Computed values

Formula  Symmetry  System  Method  Ionization potential [eV]
ordered Cd₀.₂Zn₀.₈S (010)  Imm2  film 9.6 angstroms in thickness  HSE06 hybrid DFT  6.61